Compound & Space group & Case & Theory & Remark & Result \\
\hline
Ba2SrGa & #123 & (110) face, 14.5-Å-thick slab & MS-PBEl & doubtful: it includes the strain energy of another functional's geometry & surface energy γ 0.37 J/m2 \\
ZrCuGeAs & P4/nmm & (100) surface, 9.2 Å film & r²SCAN+SOC & - & work function φ 4.54 eV \\
InSbTe2 & #166 & - & SevenNet-l3i5 (machine-learned potential) & - & K0 28 GPa \\
Sc8As3Te4S & #166 & neutral H in an interstitial position, 32-atom host supercell & DFT-PBEsol & - & electronic density of states near the Fermi level (within about 0.4 eV) 0.427 states/eV per atom \\
Ta2W3C5 & #8 & - & r²SCAN+SOC & - & electronic density of states near the Fermi level (within about 0.4 eV) 0.477 states/eV per atom \\
In3Al2N2P3 & #44 & - & r²SCAN+rVV10 & - & V/N 18.8 Å³/atom \\
La2Ni3P4 & P-4m2 & neutral P vacancy (3-fold site), 36-atom cell & hybrid DFT (HSE06) & - & electronic density of states near the Fermi level (within about 0.4 eV) 0.291 states/eV per atom \\
indium niobate & #13 & Zn-for-Nb substitution, sublattice concentration 1/4 & hybrid DFT (HSE06) & - & calculated maximum gap around the Fermi energy 2.421 eV; calculated energy gap between occupied and unoccupied states 0.621 eV; net spin magnetisation per cell 3 μB; maximum local spin moment 0.874 μB \\
V2CrCo & P4/mmm & neutral Cr vacancy, 32-atom cell & PBEsol+DMFT & - & maximum long-time d-shell magnetic moment in the paramagnetic phase 0.505 μB; largest instantaneous d-shell moment m_inst 1.926 μB \\
hexagonal perovskite Ba5Nb4O15 & - & Ag-for-Nb substitution (6-fold site), sublattice concentration 1/4 & DFT (r2SCAN) & - & ΔE_sub 12.66 eV \\
MgNi3 & #115 & - & DFT-PBEsol & - & heat of formation -0.10 eV/atom \\
B8PAs6Sb & #8 & neutral As vacancy (site 4 of 6), 32-atom supercell, referenced to the pure elements & DFT-PBEsol & - & ΔEf 5.55 eV \\
Ca2VO4 & - & thin (010)-oriented layer, film thickness ~14 Å, plane indexed on the ordered lattice, Sr replacing the outermost Ca atoms & DFT (r2SCAN) & - & VBM depth below vacuum 1.92 eV \\
Fe2PtNi & #119 & (100) face, 5.5-Å-thick slab & DFT (r2SCAN) & - & electronic density of states near the Fermi level (within about 0.2 eV) 0.682 states/eV per atom; spin polarization around the Fermi energy -54.49 %; maximum local spin moment 3.229 μB \\
Ca2CrTaO6 & #12 & neutral Cr-on-Ca antisite, 40-atom host supercell & PBEsol+DMFT & not the ground state & maximum long-time d-shell magnetic moment in the paramagnetic phase 3.893 μB; largest instantaneous d-shell moment m_inst 3.949 μB \\
Ca3BPO3 & #194 & neutral B vacancy, 48-atom supercell, referenced to the pure elements & SOGGA & doubtful: it includes the strain energy of another functional's geometry & ΔEf 9.48 eV \\
LaAu2Ag2 & #139 & (100) face, 6.0-Å-thick slab & r²SCAN+SOC & - & electronic density of states near the Fermi level (within about 0.2 eV) 0.499 states/eV per atom \\
SrCu2O3 & #59 & As-for-O substitution (6-fold site), sublattice concentration 1/24 & SOGGA & - & electronic density of states near the Fermi level (within about 0.4 eV) 0.307 states/eV per atom \\
Zr8Cu & #139 & (100) face, 4.7-Å-thick slab & DFT-PBEsol & - & electronic density of states near the Fermi level (within about 0.2 eV) 1.651 states/eV per atom \\
HgZnC4N4S4 & #1 & neutral C-on-N antisite, 28-atom host supercell & DFT (r2SCAN) & - & mean outward relaxation of the nearest neighbours around the defect 0.148 Å; largest atomic shift in the host crystal 0.165 Å \\
Co4NiAl5 & #123 & - & MACE-MPA-0 (machine-learned potential) & - & elastic constant C44 132.7 GPa; ν_VRH 0.261; longitudinal sound speed in the polycrystalline material 7.288 km/s; S-wave velocity of the polycrystalline material 4.144 km/s; ΘD (elastic) 604.8 K \\
Fr2AlSb2 & #15 & Cd-for-Al substitution, sublattice concentration 1/6 & r²SCAN+rVV10+SOC & doubtful: it includes the strain energy of another functional's geometry & ΔE_sub 0.87 eV \\
alpha-strontium metasilicate & #15 & Lu-for-Sr substitution (site 2 of 2), sublattice concentration 1/6 & hybrid DFT (HSE06) & doubtful: it includes the strain energy of another functional's geometry & ΔE_sub 2.44 eV \\
In3N2As & #156 & - & AM05 & - & electronic density of states near the Fermi level (within about 0.4 eV) 0.145 states/eV per atom \\
titanium orthosilicate & #14 & (001) face, 9.5-Å-thick slab & rigid-ion Morse (force field) & - & surface energy γ 1.74 J/m2 \\
zirconium germanate & #141 & (110) face, 9.5-Å-thick slab & DFT-PBEsol & - & surface energy γ 1.14 J/m2 \\
LiPdH & #123 & neutral O in an interstitial position, 48-atom supercell, referenced to the pure elements & BEEF-vdW & doubtful: it includes the strain energy of another functional's geometry & ΔEf -2.52 eV \\
RuFeAl2 & #225 & - & MS-PBEl & - & calculated Eg 0.00 eV \\
LaPt4Zn & #216 & neutral N in an interstitial position, 24-atom supercell, referenced to the pure elements & DFT-PBEsol & - & ΔEf 1.76 eV \\
Ca9TeSe2C9 & #189 & - & AM05 & doubtful: it includes the strain energy of another functional's geometry & ΔE_mix vs. P-6m2 Ca3SeC3 and P-6m2 Ca3TeC3 2.358 meV/atom \\
PbMnBr4 & #10 & two-dimensional crystal, 2 layers thick & r²SCAN+D3(BJ) & - & cleavage energy Ecl 0.20 J/m2 \\
SrAgZn & P-62m & - & DFT (r2SCAN) & - & length of lattice vector a 7.566 Å; c 4.480 Å; density ρ 5.851 g/cm^3; ⟨dNN⟩ 2.964 Å; mean Ag–neighbor distance (9 nearest neighbors) 3.065 Å \\